Calculated properties

1. CH₃CH₂C(O)CHCCCH* + O* → CH₂CH₂C(O)CHCCCH* + OH* step on the (100) surface of Ir: rev-vdW-DF2 (remark: not checked against measurements) reaction energy (each species adsorbed separately) -0.42 eV